DFT results

According to DFT (r2SCAN), a Zn atom (bonded to 4 O; 2.24 Å from the defect) at an O vacancy (charge 0; the missing O was bonded to 1 In and 3 Zn; nearest metals Zn at 1.7 Å, In at 1.9 Å, Zn at 1.9 Å, Zn at 2.2 Å and Zn at 3.0 Å) in amorphous In-Zn-O with In:Zn = 1:3 (remark: such values missed their lab check; a learned potential made the glass; it may ionize in a larger cell) has a zinc-67 quadrupolar coupling C_Q of 20.6 MHz and an electric field gradient asymmetry parameter of 0.76. According to LAK on r²SCAN geometries, a Zn atom (bonded to 4 O; to 5 O without the defect; 3.14 Å from the defect) at interstitial H (charge -1; as H on metal; nearest metals Zn at 1.6 Å, Zn at 2.0 Å, In at 2.7 Å, Ga at 2.8 Å and Zn at 3.1 Å) in amorphous InGaZnO<sub>4</sub> quenched at 270 K/ps (remark: such values missed their lab check; a learned potential made the glass; usually not the lowest form at this charge; includes a lasting rearrangement of the glass) has a zinc-67 quadrupolar coupling C_Q of -26.0 MHz. At the DFT (r2SCAN) level, a Zn atom (bonded to 4 O at 1.93 to 2.09 Å) (the higher in coupling of 2 such) in non-crystalline In–Ga–Zn oxide with [In]:[Ga]:[Zn] = 1:1:2 (pristine structure from quench run 6) (remark: such values missed their lab check; a learned potential made the glass) shows a zinc-67 quadrupolar coupling C_Q of 31.5 MHz and an electric field gradient asymmetry parameter of 0.43. At the r²SCAN with semicore states level, a Zn atom (bonded to 4 O at 1.92 to 2.00 Å) in non-crystalline In–Ga–Zn oxide with [In]:[Ga]:[Zn] = 1:1:4 (pristine structure from quench run 4) (remark: such values missed their lab check; a learned potential made the glass) shows a zinc-67 quadrupolar coupling C_Q of -14.3 MHz. According to LAK on r²SCAN geometries, a Zn atom (bonded to 4 O; 3.07 Å from the defect) at an O vacancy holding one H (charge +1; as H on metal; the missing O was bonded to 1 In and 3 Zn; nearest metals Zn at 1.9 Å, Zn at 2.0 Å, In at 2.4 Å, Zn at 2.8 Å and Zn at 3.1 Å) in amorphous In-Zn oxide (In:Zn = 1:5) (remark: such values missed their lab check; a learned potential made the glass) has a zinc-67 quadrupolar coupling C_Q of 19.7 MHz. At the LAK on r²SCAN geometries level, a Zn atom (bonded to 4 O; to 5 O without the defect; 2.11 Å from the defect) at an O vacancy holding two H (charge +2; as one H on metal and a hydroxyl; the missing O was bonded to 1 Ga and 3 Zn; nearest metals Ga at 1.8 Å, Zn at 2.1 Å, Zn at 2.3 Å, Zn at 2.8 Å and Zn at 3.3 Å) in amorphous In-Ga-Zn oxide (In:Ga:Zn = 1:3:6) (remark: such values missed their lab check; a learned potential made the glass; the structure isn't a minimum in HSE06) shows a zinc-67 quadrupolar coupling C_Q of 27.4 MHz.